DFT results

aqueous species HfF2(OH)3(H2O)⁻, singlet state, octahedral geometry; ωB97M-V/SMD//B3LYP-D4 with no outer waters; smallest Hf–F Wiberg bond index (WBI): 0.58; largest Wiberg index of any bond between hafnium and fluorine: 0.59; lowest Hf–OH WBI: 0.71; highest Wiberg bond index (WBI) between Hf and a hydroxide ligand: 0.79; Hf–OH₂ bond order (Wiberg): 0.26